Calculations on P substituting for O (site 4 of 11) in Bi4Ta2O11 in P-1 (1 in 22) with HSE06 hybrid DFT yield a computed widest gap near the Fermi level of 1.479 eV, a computed gap between filled and empty levels of 1.479 eV, a net spin moment of the cell of 1 μB and a largest spin moment on one atom of 0.477 μB.
With DFT-LDA, we obtain for Mg2Cd4Hg2AsTe7 in P1 (large pair separation) a computed widest gap near the Fermi level of 0.485 eV and a computed gap between filled and empty levels of 0.000 eV.
With PET-OMAD-S (machine-learned potential), we obtain for CsMgKTe2 in C2/m a volume of 42.8 Å³/atom.
Calculations on NiV2S4 in C2/m with vdW-DF2 yield a density of states within about 0.2 eV of the Fermi level of 0.713 states/eV per atom.